1. Bi3SbS2Se2Te2 (Pm): r2SCAN-L (remark: doubtful: it includes the strain energy of another functional's geometry) mixing enthalpy with respect to P21/m Sb2SSeTe and P21/m Bi2SSeTe 9.948 meV per atom
2. BiSbSSeTe (Pm): LDA (remark: doubtful: it includes the strain energy of another functional's geometry) mixing enthalpy with respect to P21/m Sb2SSeTe and P21/m Bi2SSeTe -8.266 meV per atom